LiFe6PtN2 (space group Immm) | r2SCAN | E_form: -0.2 eV/atom
V3H5 (space group P-3m1, no. 164), no spin | r2SCAN | E_form: -0.2 eV/atom
MnPO4·6H2O (space group P1, no. 1) | r2SCAN+U+rVV10 | E_form: -1.4 eV/atom
MnMo2N3 (space group P4/mmm) | r2SCAN | E_form: -0.2 eV/atom
Be4SiN4 (space group Cm) | r2SCAN | E_form: -1.3 eV/atom
Be2PdS3 (space group P-4m2, no. 115) | HSEsol | E_form: -1.0 eV/atom
Cs3BO3 (space group P63/mmc, no. 194) | PBE | E_form: -1.8 eV/atom
NdRe2B2 (space group Fddd, no. 70) | PBE | E_form: -0.2 eV/atom